Computed values

compound & space group & system & method & remark & energy of substitution [eV] \\
\hline
Ti2AlC MAX phase & P63/mmc & Sc substituting for Ti, 1 in 16 & MS-B86bl & doubtful: it includes the strain energy of another functional's geometry & 0.80 \\
AcNa₂SbTe₄ & P2/m & substitutional Se on the Te site (Se_Te) (next to 1 Ac, 3 Na and 2 Sb), substitution level 1/16 & PET-OMat-S (machine-learned potential) & - & -0.33 \\